* CCo3GeSc in P6/mmm, hexagonal: r2SCAN mean net atomic charge of Sc from Bader analysis 1.59 e, mean net atomic charge of Co from Bader analysis -0.08 e, mean net atomic charge of Ge from Bader analysis -0.32 e, mean net atomic charge of C from Bader analysis -1.02 e
* Sc2PdSi3 in Cm: r2SCAN mean net atomic charge of Sc from Bader analysis 1.51 e, mean net atomic charge of Pd from Bader analysis -1.28 e, mean net atomic charge of Si from Bader analysis -0.58 e
* As2Ti in I4/mcm, tetragonal: r2SCAN mean net atomic charge of Ti from Bader analysis 1.47 e, mean net atomic charge of As from Bader analysis -0.74 e
* Pd3GaSb in P21/m: r2SCAN mean net atomic charge of Pd from Bader analysis -0.37 e, mean net atomic charge of Ga from Bader analysis 0.60 e, mean net atomic charge of Sb from Bader analysis 0.50 e
* CdHgSe2 in I-42d, tetragonal: r²SCAN+rVV10 mean net atomic charge of Hg from Bader analysis 0.44 e, mean net atomic charge of Cd from Bader analysis 0.80 e, mean net atomic charge of Se from Bader analysis -0.62 e
* Pt9InGa2 in P4/mmm: r2SCAN mean net atomic charge of Pt from Bader analysis -0.35 e, mean net atomic charge of In from Bader analysis 1.14 e, mean net atomic charge of Ga from Bader analysis 1.00 e
* AgB2Ca2Rh5 in P4/mbm, tetragonal: r2SCAN mean net atomic charge of Ca from Bader analysis 1.31 e, mean net atomic charge of Rh from Bader analysis -0.48 e, mean net atomic charge of Ag from Bader analysis -0.19 e, mean net atomic charge of B from Bader analysis -0.01 e
* AlCa2Ni4Sn3 in P-4m2, tetragonal: r2SCAN mean net atomic charge of Ca from Bader analysis 1.41 e, mean net atomic charge of Ni from Bader analysis -0.86 e, mean net atomic charge of Al from Bader analysis 1.23 e, mean net atomic charge of Sn from Bader analysis -0.20 e
* CaCd2NpO6 in R3, rhombohedral: r²SCAN+U mean net atomic charge of Ca from Bader analysis 1.61 e, mean net atomic charge of Cd from Bader analysis 1.32 e, mean net atomic charge of Np from Bader analysis 2.82 e, mean net atomic charge of O from Bader analysis -1.18 e
* C10H4ClNO2S2 in Pnma, orthorhombic: r²SCAN+rVV10 mean net atomic charge of C from Bader analysis 0.24 e, mean net atomic charge of H from Bader analysis 0.09 e, mean net atomic charge of O from Bader analysis -1.15 e, mean net atomic charge of N from Bader analysis -1.32 e, mean net atomic charge of S from Bader analysis 0.73 e, mean net atomic charge of Cl from Bader analysis -0.63 e
* C10H18O6 in P21/c, monoclinic: r²SCAN+rVV10 mean net atomic charge of C from Bader analysis 0.29 e, mean net atomic charge of H from Bader analysis 0.23 e, mean net atomic charge of O from Bader analysis -1.18 e
* Ba2BiCuO6 in I4/mmm, tetragonal: r2SCAN mean net atomic charge of Ba from Bader analysis 1.60 e, mean net atomic charge of Bi from Bader analysis 2.50 e, mean net atomic charge of Cu from Bader analysis 1.37 e, mean net atomic charge of O from Bader analysis -1.18 e